Calculated properties

Y4Rh2Au (R-3m), (10-11) surface, 4.1 Å film by GGA-PBEsol (remark: doubtful) -> density of electronic states g(E) within roughly 0.2 eV on either side of the Fermi level 1.056 states/eV per atom
MgNb2Ir3 (P4/mmm), (110) surface, 8.3 Å film by GGA-PBEsol (remark: doubtful) -> density of electronic states g(E) within roughly 0.2 eV on either side of the Fermi level 0.809 states/eV per atom
Ru3Ir2Ni (11-20) (#156), 4.0 Å thick by r²SCAN -> density of electronic states g(E) within roughly 0.2 eV on either side of the Fermi level 1.658 states/eV per atom
ZrAg2In (110) (#225), 7.1 Å thick by HISS -> density of electronic states g(E) within roughly 0.2 eV on either side of the Fermi level 0.477 states/eV per atom
NiAlS2 (#122) by GGA-PBEsol -> density of electronic states g(E) within roughly 0.2 eV on either side of the Fermi level 0.570 states/eV per atom, spin polarisation near the Fermi level -68.72 %, largest on-site spin moment 0.754 Bohr magnetons
NbWTe4 (#8) by DFT-LDA -> density of electronic states g(E) within roughly 0.2 eV on either side of the Fermi level 0.540 states/eV per atom
Ba2YOsO6 (110) (#225), 11.8 Å thick by GGA-PBEsol (remark: not the ground state) -> density of electronic states g(E) within roughly 0.2 eV on either side of the Fermi level 0.353 states/eV per atom, spin polarisation near the Fermi level -27.86 %, largest on-site spin moment 1.196 Bohr magnetons
CrB-type YGe by rev-vdW-DF2 -> density of electronic states g(E) within roughly 0.2 eV on either side of the Fermi level 0.508 states/eV per atom, mean Fermi speed 4.650 10⁵ m/s
Nb2IrAl3, (10-10)-oriented slab, slab thickness of about 9 Å, indexed in the ordered cell, Al atoms nearest the surface replaced with Cu by HISS -> density of electronic states g(E) within roughly 0.2 eV on either side of the Fermi level 0.355 states/eV per atom
RhSn2 (101) (#140), 4.2 Å thick by GGA-PBEsol -> density of electronic states g(E) within roughly 0.2 eV on either side of the Fermi level 0.669 states/eV per atom
SrNiSiN (100) (#129), 5.6 Å thick by HSE -> density of electronic states g(E) within roughly 0.2 eV on either side of the Fermi level 0.316 states/eV per atom
Ag4SnSe5, (001)-oriented slab, ca. 8 Å thick by GGA-PBEsol -> density of electronic states g(E) within roughly 0.2 eV on either side of the Fermi level 0.563 states/eV per atom